diamond cubic Si (Fd-3m), Ag on Si's site next to interstitial H, charge +1, spin 1/2, about C1 symmetry, nucleus: Si with 4 Si at 2.35 to 2.36 Å, 3.75 Å from the atom with the most spin
functional: PBEsol on HSE06 geometries
Voronoi spin population of the atom: 0.033 electrons